Simulation summary

* (001)-oriented NbTi$_2$N$_3$ surface [I4/mmm, No. 139], thickness t = 6.4 Å: r²SCAN mean distance to the nearest neighbour 2.090 Å, distance between the film's outermost nuclei 4.496 Å, shortest distance between two atoms 2.016 Å
* (001)-oriented Mo$_2$W surface [Fmmm, No. 69], thickness t = 20.0 Å: GGA-PBEsol mean distance to the nearest neighbour 2.682 Å, distance between the film's outermost nuclei 17.58 Å, shortest distance between two atoms 2.645 Å
* (100)-oriented NiCoTiSi$_2$ surface [I$\bar{4}$m2, No. 119], thickness t = 3.6 Å: GGA-PBEsol mean distance to the nearest neighbour 2.176 Å, distance between the film's outermost nuclei 3.292 Å, shortest distance between two atoms 2.167 Å
* (001)-oriented PdAs$_2$ surface [Pa$\bar{3}$, No. 205], thickness t = 8.9 Å: LDA mean distance to the nearest neighbour 2.419 Å, distance between the film's outermost nuclei 7.004 Å, shortest distance between two atoms 2.398 Å
* ZrHfSe$_4$ [C2/m, No. 12], nanosheet, 2 layers thick: r2SCAN+D3(BJ) mean distance to the nearest neighbour 2.669 Å, height between the outermost atoms 9.336 Å, mean spacing of the layers 6.207 Å
* Mn2CoNi [P4/mmm], (110) surface, 6.1 Å film: GGA-PBEsol mean distance to the nearest neighbour 2.397 Å, distance between the film's outermost nuclei 4.082 Å, shortest distance between two atoms 2.317 Å
* ReMoSe$_4$ [Cm, No. 8], nanosheet, layer number N = 1: PBE+D3(BJ) mean distance to the nearest neighbour 2.516 Å, height between the outermost atoms 3.607 Å, lattice constant a 3.205 Å, lattice constant b 5.714 Å
* (001)-oriented Nb surface [Im$\bar{3}$m, No. 229], thickness t = 6.6 Å: GGA-PBE mean distance to the nearest neighbour 2.780 Å, distance between the film's outermost nuclei 4.656 Å, shortest distance between two atoms 2.780 Å
* γ-TeO2 [P212121], (001) surface, 13.2 Å film: GGA-PBE mean distance to the nearest neighbour 1.889 Å, distance between the film's outermost nuclei 12.97 Å, shortest distance between two atoms 1.815 Å
* Ta2VC3 [Immm], (001) surface, 13.7 Å film: LDA mean distance to the nearest neighbour 2.112 Å, distance between the film's outermost nuclei 12.15 Å, shortest distance between two atoms 2.045 Å
* AlCl3 [C2/m], sheet, 2 layers: PBE+D3(BJ) mean distance to the nearest neighbour 2.332 Å, height between the outermost atoms 8.568 Å, mean spacing of the layers 5.898 Å
* PtPdSi [C2/m], (100) surface, 13.1 Å film: GGA-PBEsol mean distance to the nearest neighbour 2.409 Å, distance between the film's outermost nuclei 11.04 Å, shortest distance between two atoms 2.349 Å
* (010)-oriented CaF$_2$ surface [Pmc2$_1$, No. 26], thickness t = 16.7 Å: r²SCAN mean distance to the nearest neighbour 2.252 Å, distance between the film's outermost nuclei 15.27 Å, shortest distance between two atoms 2.120 Å
* LiI [Fm-3m], (110) surface, 4.2 Å film: GGA-PBEsol mean distance to the nearest neighbour 2.686 Å, distance between the film's outermost nuclei 2.432 Å, shortest distance between two atoms 2.686 Å
* (010)-oriented SnPbTe$_2$ surface [C2/m, No. 12], thickness t = 9.2 Å: GGA-PBE mean distance to the nearest neighbour 3.027 Å, distance between the film's outermost nuclei 7.142 Å, shortest distance between two atoms 2.990 Å
* 3R-WS$_2$, nanosheet, layer number N = 1: PBE+D3(BJ) mean distance to the nearest neighbour 2.411 Å, height between the outermost atoms 3.155 Å, lattice constant a 3.158 Å